Computed values

## Co2ZrO5 (Cmcm)
PBE+U results
a-axis length: 3.697 Å
unit cell dimension b: 10.17 Å
lattice parameter c: 10.52 Å

## orthorhombic Ti2SeS (Imm2)
DFT-PBE results
a-axis length: 3.345 Å
unit cell dimension b: 6.626 Å
lattice parameter c: 5.797 Å
ρ: 5.344 g/cm3
average nearest-neighbour interatomic distance: 2.527 Å
shortest Ti–neighbor distance in the first coordination shell: 2.523 Å

## orthorhombic Fe4Ni (Fmmm), +1% (001) biaxial strain
DFT-PBEsol results
a-axis length: 2.865 Å
unit cell dimension b: 3.943 Å
lattice parameter c: 19.41 Å
ρ: 8.546 g/cm3
average nearest-neighbour interatomic distance: 2.409 Å
shortest Ni–neighbor distance in the first coordination shell: 2.403 Å

## tetragonal PbSnSeTe (P4/mmm)
DFT (LDA) results
a-axis length: 4.363 Å
lattice parameter c: 6.138 Å
ρ: 7.569 g/cm3
average nearest-neighbour interatomic distance: 3.069 Å
shortest Se–neighbor distance in the first coordination shell: 3.069 Å
distance from Se to its farthest first-shell neighbor: 3.085 Å